DFT results

crystal  space group  system  functional  computed band-gap energy [eV]
CsK2Au3  P4/mmm  fixed CsRb2Au3 cell  rSCAN  0.48